Calculated properties

## otherwise H-covered Si(110), band of the bend of SiH bonded to Ge and two Si (2 modes per cell) at the reacting site after the step GeH3* → GeH* + H2(g) (at two bonded surface atoms (Ge-GeH3 and Ge-H)), 1.3 nm² cell
rev-vdW-DF2 results
remark: the product may have lower forms
intensity-weighted band centre (harmonic): 610 1/cm

## reaction TiCpCl3* → Ti(cyclo[CCHCHCHCH])Cl3* + H* on Si-terminated C54-TiSi2(111) precovered with 8.8 Cl per nm², periodic surface cell of 1.36 square nanometres
RPBE//rev-vdW-DF2 results
remark: the surface itself rearranges; the layer rearranges into a lower form than its reference; the barrier may be too high, as the path starts above the reactants' lowest state; counts from the reactant's rearranged layer; the top may be too high, as its layer is in a higher form than the reactant's; the search may have missed a lower arrangement of the layer; may include a further rebuilding of the surface; the reactant is unbound in this method, so this means little
barrier height from the adsorbed reactant to the transition state: 3.56 eV

## α-alumina in R-3c, K-for-Al substitution, q = -2, with off-site relaxation of the potassium atom
GGA-PBEsol results
d(K–O) for the 3 closest O neighboring K or its starting site: 2.14 angstrom
spring constant for stretching between potassium and each of the 3 closest oxygen atoms adjacent to it or to its initial position: 11.8 eV/Å²
potassium–oxygen separation for the 4th to 6th nearest O atoms in the combined coordination environment of K and its original site: 2.47 angstrom
longitudinal spring constant between potassium and its 4th through 6th nearest oxygen atoms among the neighbors of its relaxed and initial positions: 2.5 eV/Å²

## amorphous Si2N2O, reaction Si-N + H2 → Si-H + H-N of one molecule with one Si-N bond, at one 1.73 Å bond picked as typical, with the attacked Si bonded to 1 O and 3 N, and the leaving N to 3 Si at angles of 86° and 119° to the bond
transition-state theory on r²SCAN+rVV10 results
remark: not checked against measurements; a learned potential made the glass; other bonds change too; the highest of 3 saddles; rough, as the saddle's unstable mode wasn't resolved; the attacked bond doesn't fully break; no tunnelling or back reaction
lg A at 900 °C (prefactor A in s⁻¹, incl. ZPVE contribution): 11.8

## dinickel silicide in Pnma, missing Ni atom
r²SCAN results
remark: not checked against measurements
activation volume for migration along the a axis: 5.4 Å^3
harmonic transition state theory (hTST) attempt frequency for jumps along a: 0.98 THz
modulus of the transition state's imaginary vibrational frequency for the jump along the a axis: 3.6 THz

## aqueous cleavage of the Si-O bond of Si(OH)-O at a corner of the prism Si6O9, on the edge between its two triangles, whose other corners bear H (a cluster model of SiO2) by OH⁻, with 3 extra explicit water molecules and 1 M etchant, via an associative route
PBE0-D3(BJ)/SMD//B3LYP-D4 results
remark: this method missed its lab check
Gibbs energy change ΔG for forming the prereaction complex from the separated reactants at 25 °C: -28.0 kJ mol⁻¹
Gibbs free energy of the first transition state (Si-O bond formation and H transfer) relative to the separated reactants at 25 °C: 41.9 kJ mol⁻¹
Gibbs free energy of the intermediate (adduct) relative to the separated reactants at 25 °C: -3.8 kJ mol⁻¹
relative free energy of TS2 at 25 °C (Si-O cleavage, separated reactants taken as zero): 30.6 kJ mol⁻¹
ΔG_PC relative to isolated reactants (T = 25 °C): -36.8 kJ mol⁻¹

## fragmentation of Si(CH3)2(OC(CH3)(CHC(CH3)(O))) adsorbed on Mo(110) into the surface species Si(CH3)2 and 2,4-pentanedionate, acac: acetylacetonate
harmonic transition-state theory on RPBE//rev-vdW-DF2 results
log10 of the forward rate constant in s⁻¹ at 200 °C: 12.4
log10 of the forward rate constant in s⁻¹ at 300 °C: 12.5
log10 of the forward rate constant in s⁻¹ at 400 °C: 12.6
log10 k_b (s⁻¹ per site, unit coverages) at 300 °C: 7.0

## AlH(CH3)Cl adsorbed on Al/Ni-terminated NiAl(110)
detailed balance with unit sticking on RPBE//rev-vdW-DF2 results
remark: the same calculation in rev-vdW-DF2 missed its lab check on binding energies
log10(k_d/s⁻¹) for desorption at 200 °C: 5.4
log10(k_d/s⁻¹) for desorption at 300 °C: 7.4
log10(k_d/s⁻¹) for desorption at 400 °C: 8.8